tetragonal WGeSi (No. 107) by PET-OMat-S (machine-learned potential) -> volume 14.5 Å³/atom